First-principles data

At the HSE level, rhenium substituting for lithium in ferroelectric LiTaO3 (R3c, No. 161) (remark: this charge state isn't settled) shows a shortest Re–O bond length, q = +3 of 2.02 Å, an off-center distance of the Re dopant, charge state +3 of 0.23 Å, a shortest Re–O bond length, q = +2 of 2.05 Å, an off-center distance of the Re dopant, charge state +2 of 0.41 Å, a shortest Re–O bond length, q = 0 of 2.13 Å and an off-center distance of the Re dopant, charge state 0 of 0.49 Å.
At the r²SCAN level, rhenium substituting for aluminum in rhombohedral LaAlO3 (R-3c, No. 167) shows a shortest Re–O bond length, q = +4 of 1.87 Å, an off-center distance of the Re dopant, charge state +4 of 0.00 Å, a shortest Re–O bond length, q = +3 of 1.88 Å, an off-center distance of the Re dopant, charge state +3 of 0.00 Å, a shortest Re–O bond length, q = +2 of 1.93 Å and an off-center distance of the Re dopant, charge state +2 of 0.00 Å.
According to r²SCAN, rhenium substituting for aluminum in YAG (Y3Al5O12) (on the 16a site with 6 O neighbours at a mean 1.92 Å) has a shortest Re–O bond length, q = +1 of 2.03 Å, an off-center distance of the Re dopant, charge state +1 of 0.00 Å, a shortest Re–O bond length, q = 0 of 2.05 Å, an off-center distance of the Re dopant, charge state 0 of 0.00 Å, a shortest Re–O bond length, q = -1 of 2.09 Å and an off-center distance of the Re dopant, charge state -1 of 0.25 Å.
According to r²SCAN, rhenium substituting for zirconium in O6 Pb2 Ti1 Zr1 (R3m, No. 160) has a shortest Re–O bond length, q = +3 of 1.81 Å, an off-center distance of the Re dopant, charge state +3 of 0.13 Å, a shortest Re–O bond length, q = +2 of 1.78 Å, an off-center distance of the Re dopant, charge state +2 of 0.12 Å, a shortest Re–O bond length, q = +1 of 1.87 Å and an off-center distance of the Re dopant, charge state +1 of 0.11 Å.